Simulation summary

| formula | space group | case | theory | remark | result |
|---|---|---|---|---|---|
| In<sub>3</sub>Cu<sub>4</sub>Ag | No. 156 | - | GGA-PBEsol | doubtful | D(E) averaged from about 0.2 eV below to about 0.2 eV above E<sub>F</sub> 0.329 states/eV per atom |
| AuRuZr<sub>4</sub> | No. 123 | - | r²SCAN | - | V/N 20.1 Å³ per atom |
| Al<sub>4</sub>SrBaS<sub>8</sub> | No. 21 | -1% (100) biaxial strain | GGA-PBEsol | - | total energy per atom referenced to zero strain 1.085 meV per atom; half-trace of the in-plane stress tensor (compression negative) -0.753 GPa |
| V<sub>3</sub>BaO<sub>8</sub> | No. 12 | - | LDA | - | D(E) averaged from about 0.4 eV below to about 0.4 eV above E<sub>F</sub> 0.324 states/eV per atom; spin polarisation near the Fermi level 76.46 %; largest local magnetic moment (spin contribution) 0.797 Bohr magnetons |
| Al<sub>2</sub>PdFe | No. 123 | - | r²SCAN | - | Debye temperature (elastic) 555.4 K |
| K<sub>2</sub>TeBrCl<sub>5</sub> | No. 107 | +2.4% [100] uniaxial strain | B3PW91 | - | computed minimum direct band gap 3.733 eV |
| C<sub>9</sub>Fe<sub>3</sub>O<sub>9</sub>Te<sub>2</sub> | No. 2 | at 1.5 GPa | r2SCAN+rVV10+SOC | doubtful | orientationally averaged effective hole mass (harmonic average) 7.018 m_0 |
| Pt<sub>5</sub>Co<sub>3</sub>Ti | No. 44 | - | EAM (force field) | - | G<sub>VRH</sub> 71.34 GPa; aggregate Young's modulus Y (VRH) 195.5 GPa; Poisson's ratio (Voigt–Reuss–Hill average) 0.370; isotropic aggregate V<sub>P</sub> 4.641 km s⁻¹; polycrystalline transverse sound velocity 2.106 km s⁻¹; Debye temperature (elastic) 294.9 K |